DFT results

Crystal; Case; Method; Remark; per-cell infrared absorption intensity for light polarized normal to the surface [km/mol]
α-cristobalite SiO2(101) with 4.9 single silanols per nm²; "band of the Si-O stretch of OH bonded to Si (mixed with the motion of the slab's own bonds; the lower in wavenumber of 2 such; one mode per cell) at the reacting site after the step O-H* + Hf(MeCp)2Me(OMe) → O-Hf(MeCp)2(OMe)* + CH4, 1.6 nm² cell"; DFT-PBEsol; "not checked against measurements; the product may have lower forms"; 71
clean Si(111)-2×2 with adatoms; band of the bend of SiH bonded to four Si (2 modes per cell) at the reacting site after the step SiH3CH3(g) → SiH2CH3* + H* (at an adatom and the nearest rest atom (bare Si and bare Si)), 1.5 nm² cell; rev-vdW-DF2; "not checked against measurements; the product may have lower forms"; 0.0